Computed values

formula; symmetry; functional; remark; result
ZrCo2Al5; I4/mmm; DFT-r2SCAN; -; mean spins with what they induce (Co) 0.24 μB
C14H16MnN2O6; P21/c; r²SCAN+rVV10; -; mean spins with what they induce (Mn) 5 μB
ScCrRh6; P4/mmm; DFT-r2SCAN; -; mean spins with what they induce (Cr) 1.76 μB
Zr3Mn2Ag; P4/mmm; DFT-r2SCAN; -; mean spins with what they induce (Mn) 2.43 μB
hexagonal LiMnBO3; -; r²SCAN+U; -; mean spins with what they induce (Mn) 5 μB
BaPrMn2O5; P4/mmm; DFT-r2SCAN; -; mean spins with what they induce (Mn) 4.34 μB
Ca4MnN4; P-1; DFT-r2SCAN; -; mean spins with what they induce (Mn) 3 μB
LaTiO3; R-3c; r²SCAN+U; -; mean spins with what they induce (Ti) 1 μB
Ni2PtF8; C2/m; r²SCAN+U; -; mean spins with what they induce (Ni) 2 μB
NaOsCl6; P42/m; r²SCAN+rVV10; -; mean spins with what they induce (Os) 3 μB
SrRuF6; C2; DFT-r2SCAN; -; mean spins with what they induce (Ru) 2 μB
EuCu; Pnma; r²SCAN+U; -; mean spins with what they induce (Eu) 7.37 μB
KAgAlF6; C2; DFT-r2SCAN; -; mean spins with what they induce (Ag) 1 μB
Mg2TiPt3; P4/mmm; DFT-r2SCAN; -; mean spins with what they induce (Ti) 0.64 μB
Li2FeCl4; Imma; r²SCAN+U; -; mean spins with what they induce (Fe) 4 μB
Be4MnSe5; I-4; DFT-r2SCAN; -; mean spins with what they induce (Mn) 5 μB
Pt2VAl; P4/mmm; DFT-r2SCAN; -; mean spins with what they induce (V) 2.08 μB
CaAgZnF6; P42nm; DFT-r2SCAN; -; mean spins with what they induce (Ag) 1 μB
Sr3YMg4; P4/mmm; DFT-r2SCAN; -; mean spins with what they induce (Y) 0.24 μB
BaCu2CrS4; I222; DFT-r2SCAN; -; mean spins with what they induce (Cr) 2 μB
Mn3CrO6; R-3; r²SCAN+U; -; mean spins with what they induce (Mn) 4 μB
o-HoMnO3; -; r²SCAN+U; -; mean spins with what they induce (Mn) 4 μB
KFeCl3; Pnma; r²SCAN+U; -; mean spins with what they induce (Fe) 4 μB
Ba4ZnNb3O12; Im-3m; DFT-r2SCAN; -; mean spins with what they induce (Nb) 0.31 μB
K2MnO4; Pnma; r²SCAN+U; -; mean spins with what they induce (Mn) 1 μB
CaFeRhC2; I-4m2; DFT-r2SCAN; -; mean spins with what they induce (Fe) 0.95 μB
HfCrGe; Pnma; DFT-r2SCAN; -; mean spins with what they induce (Cr) 2.66 μB
GdScO3; R-3; DFT-r2SCAN; -; mean spins with what they induce (Gd) 7 μB
MnInAlF6; P312; r²SCAN+U; -; mean spins with what they induce (Mn) 5 μB
ZrTi2Ta; P4/mmm; DFT-r2SCAN; With all its spins parallel, the crystal lies 79 meV per spin above this order in r2SCAN, which is far less than in the model. So its spins don't follow the model, and none of these values can be relied on; mean spins with what they induce (Ti) 1.89 μB
Cs3GdV2O8; P-3m1; DFT-r2SCAN; -; mean spins with what they induce (Gd) 7 μB
WFe2Pt; P4/mmm; DFT-r2SCAN; -; mean spins with what they induce (Fe) 1.92 μB